* calcium monoaluminate-II, (100) surface plane: the study of adsorption in HSE06 (starting from r²SCAN's structures) HSE06-calculated fluorine adsorption energy ΔE_F -0.57 eV
* Ca2HfO4 (Pbca), (001) surface: the study of adsorption in HSE06 (starting from r²SCAN's structures) HSE06-calculated fluorine adsorption energy ΔE_F 0.61 eV
* Sr3Ga2O6 (I4/mmm), (001) surface: the study of adsorption in HSE06 (starting from r²SCAN's structures) HSE06-calculated fluorine adsorption energy ΔE_F 1.32 eV
* rock-salt CaO (Fm-3m), (100) surface: the study of adsorption in HSE06 (starting from r²SCAN's structures) HSE06-calculated fluorine adsorption energy ΔE_F 1.175 eV
* calcium magnesium dioxide (R-3m), (10-14) surface plane: the study of adsorption in HSE06 (starting from r²SCAN's structures) HSE06-calculated fluorine adsorption energy ΔE_F 0.998 eV
* Sc4In2O9 (P-3c1), (01-12) surface: the study of adsorption in HSE06 (starting from r²SCAN's structures) HSE06-calculated fluorine adsorption energy ΔE_F 1.12 eV
* Ca6HfO8 (Fm-3m), (100) surface: the study of adsorption in HSE06 (starting from r²SCAN's structures) HSE06-calculated fluorine adsorption energy ΔE_F -1.08 eV
* Ba2O3Zn (C2/c), (10-1) surface plane: the study of adsorption in HSE06 (starting from r²SCAN's structures) HSE06-calculated fluorine adsorption energy ΔE_F 0.35 eV
* K2NiF4-type distrontium titanate, (001) surface plane: the study of adsorption in HSE06 (starting from r²SCAN's structures) HSE06-calculated fluorine adsorption energy ΔE_F 0.85 eV
* ordered Ba0.5Sr0.5HfO3 (Fm-3m), (211) surface plane: the study of adsorption in HSE06 (starting from r²SCAN's structures) HSE06-calculated fluorine adsorption energy ΔE_F -0.08 eV
* LuO4Y (Cm), (010) surface plane: the study of adsorption in HSE06 (starting from r²SCAN's structures) HSE06-calculated fluorine adsorption energy ΔE_F -0.13 eV
* ordered Ba0.75Ca0.25O (Amm2), (010) surface plane: the study of adsorption in HSE06 (starting from r²SCAN's structures) HSE06-calculated fluorine adsorption energy ΔE_F 0.09 eV